| compound | system | functional | remark | result |
|---|---|---|---|---|
| diffusion of the Ni vacancy along the coincidence interface of NiAl(110) with O-terminated α-quartz SiO2(0001) | matched at 15:8 surface cells, rotated by 30°, SiO2 strained by 2.9% and 0.8% | DFT-r2SCAN | this method missed its lab check; an idealized interface | migration barrier Em, [001] direction 1.63 eV; migration barrier Em, [11̄0] direction 2.15 eV; migration barrier along the easiest direction, referenced to bulk -1.16 eV; migration barrier in the easiest direction minus the bulk's, plus the segregation energy -2.28 eV |
| adsorbed Mn monomer on Ag(111) stretched biaxially by 1.5% | - | RPBE | the same calculation in r2SCAN+rVV10 missed its lab check on metal adatoms | E_ads (vs. isolated atom, negative = bound) -1.436 eV |